adsorbed Sb monomer on ML 1T-PtSe₂ by HSE06+D3(BJ)//r2SCAN+rVV10 (remark: not checked against measurements) -> adsorption energy from the free atom (negative if bound) -1.400 eV